{"formula": "transition state in the aqueous oxidation of the Ge-H bond of Ge(SiH3)3-H (a cluster model of SiGe) by H2O2 with NH3", "case": "3 further explicit waters, etchant at 1 mol/L, its parts already together, one-step oxidation; at this point: Ge-O forms, H-O forms, Ge-H breaks, O-O breaks and H transfer", "xc": "B3LYP-D4/C-PCM", "internuclear distance of the scissile Ge–H bond to the leaving group [angstrom]": 1.661, "unsigned wavenumber of the imaginary mode [1/cm]": 751, "r(Ge–O, forming) [angstrom]": 2.859, "forming bond–leaving group bond angle [degrees]": 13}